Simulation summary

PBEsol run on isolated copper adatom on a two-layer pseudomorphic copper film on the (111) surface of rhodium (remark: the added element's arrangement is assumed) finished: distance to the nearest Cu atom (at the easiest hop's saddle) = 2.29 Å, height above the clean surface's outermost atom (at the easiest hop's saddle) = 1.68 Å, Bader charge (at the easiest hop's saddle) = -0.02 e, magnitude of its Hirshfeld spin moment (at the easiest hop's saddle) = 0.00 μB